DFT results

compound, symmetry, theory, result
rhombohedral AsBi3Te4Y8, #166, r²SCAN+rVV10, mean Bader charge (Y) 1.69 e; mean Bader charge (Bi) -1.78 e; mean Bader charge (As) -2.06 e; mean Bader charge (Te) -1.52 e
orthorhombic InMg2Sn2, #65, r2SCAN, mean Bader charge (Mg) 1.49 e; mean Bader charge (In) -0.65 e; mean Bader charge (Sn) -1.16 e
monoclinic IrSSi, #14, r2SCAN, mean Bader charge (Ir) -1.05 e; mean Bader charge (Si) 1.85 e; mean Bader charge (S) -0.80 e
ZrRuPdGa, I-4m2, r2SCAN, mean Bader charge (Zr) 1.65 e; mean Bader charge (Ru) -0.94 e; mean Bader charge (Pd) -0.87 e; mean Bader charge (Ga) 0.16 e